crystal & space group & theory & result & experiment \\
\hline
Rb$_{2}$P$_{3}$ & Fmmm & r²SCAN & conduction-band density of states effective mass 0.769 m_0; lightest principal electron mass 0.34 m_0; heaviest principal electron mass 1.48 m_0; energy of the next band above the CBM at the same k-point, relative to the CBM 0.49 eV; hole DOS mass 0.942 m_0; lowest hole effective mass in any crystal direction 0.553 m_0 & - \\
Tl3AsO4 & P63 & r²SCAN & conduction-band density of states effective mass 0.40 m_0; lightest principal electron mass 0.38 m_0; heaviest principal electron mass 0.48 m_0; energy of the next band above the CBM at the same k-point, relative to the CBM 0.95 eV; hole DOS mass 4.95 m_0; lowest hole effective mass in any crystal direction 1.24 m_0 & - \\
potassium trithioantimonate(III) & R3m & r²SCAN & conduction-band density of states effective mass 2.97 m_0; lightest principal electron mass 0.89 m_0; heaviest principal electron mass 1.95 m_0; energy of the next band above the CBM at the same k-point, relative to the CBM 0.67 eV; hole DOS mass 16.05 m_0; lowest hole effective mass in any crystal direction 3.82 m_0 & - \\
LiSbS$_{2}$ & P4$_{1}$2$_{1}$2 & r²SCAN+rVV10 & conduction-band density of states effective mass 0.92 m_0; lightest principal electron mass 0.26 m_0; heaviest principal electron mass 2.29 m_0; energy of the next band above the CBM at the same k-point, relative to the CBM 0.00 eV; hole DOS mass 0.52 m_0; lowest hole effective mass in any crystal direction 0.12 m_0 & - \\
ThTe$_{2}$Br$_{2}$ & C2/m & r²SCAN+rVV10 & conduction-band density of states effective mass 1.51 m_0; lightest principal electron mass 0.09 m_0; heaviest principal electron mass 17.72 m_0; energy of the next band above the CBM at the same k-point, relative to the CBM 1.15 eV; hole DOS mass 2.67 m_0; lowest hole effective mass in any crystal direction 0.44 m_0 & - \\
half-Heusler HfIrSb & F-43m & r²SCAN+rVV10 & conduction-band density of states effective mass 0.26 m_0; lightest principal electron mass 0.29 m_0; heaviest principal electron mass 0.29 m_0; energy of the next band above the CBM at the same k-point, relative to the CBM 1.77 eV; hole DOS mass 2.01 m_0; lowest hole effective mass in any crystal direction 0.51 m_0 & - \\
clinocervantite (antimony(III,V) oxide) & - & r²SCAN & conduction-band density of states effective mass 1.62 m_0; lightest principal electron mass 0.49 m_0; heaviest principal electron mass 4.10 m_0; energy of the next band above the CBM at the same k-point, relative to the CBM 1.33 eV; hole DOS mass 3.72 m_0; lowest hole effective mass in any crystal direction 0.82 m_0 & - \\
TlZnS$_{2}$ & P-3m1 & r²SCAN+rVV10 & conduction-band density of states effective mass 0.70 m_0; lightest principal electron mass 0.30 m_0; heaviest principal electron mass 0.37 m_0; energy of the next band above the CBM at the same k-point, relative to the CBM 1.05 eV; hole DOS mass 1.97 m_0; lowest hole effective mass in any crystal direction 0.25 m_0 & - \\
LiGaSi2O6 & C2/c & r²SCAN & conduction-band density of states effective mass 0.46 m_0; lightest principal electron mass 0.43 m_0; heaviest principal electron mass 0.50 m_0; energy of the next band above the CBM at the same k-point, relative to the CBM 2.68 eV; hole DOS mass 6.95 m_0; lowest hole effective mass in any crystal direction 2.92 m_0 & - \\
rock-salt CaTe & Fm-3m & r²SCAN & conduction-band density of states effective mass 0.97 m_0; lightest principal electron mass 0.375 m_0; heaviest principal electron mass 0.375 m_0; energy of the next band above the CBM at the same k-point, relative to the CBM 2.10 eV; hole DOS mass 1.161 m_0; lowest hole effective mass in any crystal direction 0.611 m_0 & - \\
Sb3AsO2S4 & P1 & r²SCAN+D4 & conduction-band density of states effective mass 0.83 m_0; smallest splitting between the lowest and next conduction bands near the conduction band minimum 0.27 eV; lightest principal electron mass 0.17 m_0; heaviest principal electron mass 3.48 m_0; energy of the next band above the CBM at the same k-point, relative to the CBM 0.39 eV; hole DOS mass 1.01 m_0 & - \\
zinc molybdenum oxide & Fd-3m & r²SCAN & conduction-band density of states effective mass 21.97 m_0; lightest principal electron mass 4.21 m_0; heaviest principal electron mass 4.21 m_0; energy of the next band above the CBM at the same k-point, relative to the CBM 0.09 eV; hole DOS mass 10.17 m_0; lowest hole effective mass in any crystal direction 2.29 m_0 & - \\
ordered LuOI$_{0.5}$Br$_{0.5}$ & R-3m & r²SCAN & conduction-band density of states effective mass 2.68 m_0; lightest principal electron mass 0.87 m_0; heaviest principal electron mass 5.86 m_0; energy of the next band above the CBM at the same k-point, relative to the CBM 0.40 eV; hole DOS mass 1.90 m_0; lowest hole effective mass in any crystal direction 0.62 m_0 & - \\
Rb$_{2}$TlSbI$_{6}$ & I4/m & r²SCAN+rVV10 & conduction-band density of states effective mass 0.50 m_0; lightest principal electron mass 0.07 m_0; heaviest principal electron mass 1.48 m_0; energy of the next band above the CBM at the same k-point, relative to the CBM 0.39 eV; hole DOS mass 0.17 m_0; lowest hole effective mass in any crystal direction 0.13 m_0 & - \\
Ca₂GeAsCl₅ & P3m1 & r²SCAN+rVV10 & conduction-band density of states effective mass 0.36 m_0; lightest principal electron mass 0.10 m_0; energy of the next band above the CBM at the same k-point, relative to the CBM 2.83 eV; hole DOS mass 1.53 m_0; lowest hole effective mass in any crystal direction 0.42 m_0; separation ΔE between the top valence band and the next lower band at the hole band edge 0.00 eV & - \\
wurtzite GeSi & P63mc & r²SCAN+rVV10 & conduction-band density of states effective mass 1.53 m_0; lightest principal electron mass 0.22 m_0; heaviest principal electron mass 0.53 m_0; energy of the next band above the CBM at the same k-point, relative to the CBM 1.72 eV; hole DOS mass 0.57 m_0; lowest hole effective mass in any crystal direction 0.31 m_0 & - \\
caesium hexachloroantimonate & R-3 & r²SCAN+rVV10 & conduction-band density of states effective mass 2.00 m_0; lightest principal electron mass 1.48 m_0; heaviest principal electron mass 2.64 m_0; energy of the next band above the CBM at the same k-point, relative to the CBM 4.40 eV; hole DOS mass 15.13 m_0; lowest hole effective mass in any crystal direction 5.77 m_0 & - \\
Cs2MnSnCl6 & P4/mmm & r²SCAN+rVV10 & conduction-band density of states effective mass 0.67 m_0; lightest principal electron mass 0.38 m_0; heaviest principal electron mass 0.93 m_0; energy of the next band above the CBM at the same k-point, relative to the CBM 0.16 eV; hole DOS mass 0.37 m_0; lowest hole effective mass in any crystal direction 0.12 m_0 & - \\
Ag$_{3}$TeI & Pmm2 & r²SCAN+rVV10 & conduction-band density of states effective mass 0.11 m_0; lightest principal electron mass 0.10 m_0; heaviest principal electron mass 0.14 m_0; energy of the next band above the CBM at the same k-point, relative to the CBM 1.98 eV; hole DOS mass 3.08 m_0; lowest hole effective mass in any crystal direction 0.22 m_0 & - \\
Hg$_{2}$As$_{3}$Br & C2/c & r²SCAN+rVV10 & conduction-band density of states effective mass 0.74 m_0; lightest principal electron mass 0.27 m_0; heaviest principal electron mass 0.58 m_0; energy of the next band above the CBM at the same k-point, relative to the CBM 1.11 eV; hole DOS mass 1.71 m_0; lowest hole effective mass in any crystal direction 0.47 m_0 & - \\
silver monoiodide & Pc & r²SCAN+D4 & conduction-band density of states effective mass 0.25 m_0; smallest splitting between the lowest and next conduction bands near the conduction band minimum 1.17 eV; lightest principal electron mass 0.22 m_0; heaviest principal electron mass 0.29 m_0; energy of the next band above the CBM at the same k-point, relative to the CBM 1.31 eV; hole DOS mass 1.41 m_0 & AgI (phase not stated): electron mass = 0.53 m_e (weighted average over directions) \\
RbNbS2 & R3m & r²SCAN+rVV10 & conduction-band density of states effective mass 2.33 m_0; lightest principal electron mass 0.34 m_0; energy of the next band above the CBM at the same k-point, relative to the CBM 1.31 eV; hole DOS mass 0.49 m_0; lowest hole effective mass in any crystal direction 0.43 m_0; highest hole effective mass in any crystal direction 0.57 m_0 & - \\
mercury(I) molybdate & Cmcm & r²SCAN & conduction-band density of states effective mass 1.01 m_0; lightest principal electron mass 0.50 m_0; heaviest principal electron mass 1.63 m_0; energy of the next band above the CBM at the same k-point, relative to the CBM 0.85 eV; hole DOS mass 1.03 m_0; lowest hole effective mass in any crystal direction 0.71 m_0 & - \\
ordered CrSeI$_{0.5}$Br$_{0.5}$ & Ama2 & r²SCAN+rVV10 & conduction-band density of states effective mass 0.29 m_0; lightest principal electron mass 0.04 m_0; heaviest principal electron mass 2.58 m_0; energy of the next band above the CBM at the same k-point, relative to the CBM 0.25 eV; hole DOS mass 1.75 m_0; lowest hole effective mass in any crystal direction 0.10 m_0 & - \\
SrGa2O4 & P21 & r²SCAN & conduction-band density of states effective mass 0.38 m_0; lightest principal electron mass 0.37 m_0; heaviest principal electron mass 0.40 m_0; energy of the next band above the CBM at the same k-point, relative to the CBM 2.32 eV; hole DOS mass 5.43 m_0; lowest hole effective mass in any crystal direction 4.18 m_0 & - \\
Y2GeI2 & R-3m & r²SCAN+D4 & conduction-band density of states effective mass 1.95 m_0; smallest splitting between the lowest and next conduction bands near the conduction band minimum 2.37 eV; lightest principal electron mass 0.27 m_0; heaviest principal electron mass 10.45 m_0; energy of the next band above the CBM at the same k-point, relative to the CBM 2.45 eV; hole DOS mass 2.11 m_0 & - \\
barium hydride iodide & P4/nmm & r²SCAN+rVV10 & conduction-band density of states effective mass 0.50 m_0; lightest principal electron mass 0.40 m_0; heaviest principal electron mass 0.84 m_0; energy of the next band above the CBM at the same k-point, relative to the CBM 1.37 eV; hole DOS mass 0.80 m_0; lowest hole effective mass in any crystal direction 0.55 m_0 & - \\
mercury(II) metavanadate & C2/m & r²SCAN & conduction-band density of states effective mass 10.77 m_0; lightest principal electron mass 3.81 m_0; heaviest principal electron mass 28.61 m_0; energy of the next band above the CBM at the same k-point, relative to the CBM 0.13 eV; hole DOS mass 6.51 m_0; lowest hole effective mass in any crystal direction 2.60 m_0 & - \\
CdMnSe$_{2}$ & P-4m2 & r²SCAN+rVV10 & conduction-band density of states effective mass 0.23 m_0; lightest principal electron mass 0.23 m_0; heaviest principal electron mass 0.27 m_0; energy of the next band above the CBM at the same k-point, relative to the CBM 1.07 eV; hole DOS mass 4.20 m_0; lowest hole effective mass in any crystal direction 1.74 m_0 & - \\
KCuO & Cmcm & r²SCAN & conduction-band density of states effective mass 1.858 m_0; lightest principal electron mass 1.019 m_0; heaviest principal electron mass 1.313 m_0; energy of the next band above the CBM at the same k-point, relative to the CBM 1.12 eV; hole DOS mass 8.498 m_0; lowest hole effective mass in any crystal direction 0.301 m_0 & - \\
BaPtV$_{2}$O$_{8}$ & C2/m & r²SCAN & conduction-band density of states effective mass 3.40 m_0; lightest principal electron mass 1.11 m_0; heaviest principal electron mass 9.94 m_0; energy of the next band above the CBM at the same k-point, relative to the CBM 0.47 eV; hole DOS mass 6.26 m_0; lowest hole effective mass in any crystal direction 1.17 m_0 & - \\
Na$_{2}$PbSeBr$_{2}$ & I4/mmm & r²SCAN & conduction-band density of states effective mass 0.89 m_0; lightest principal electron mass 0.13 m_0; heaviest principal electron mass 14.92 m_0; energy of the next band above the CBM at the same k-point, relative to the CBM 0.75 eV; hole DOS mass 1.08 m_0; lowest hole effective mass in any crystal direction 0.12 m_0 & - \\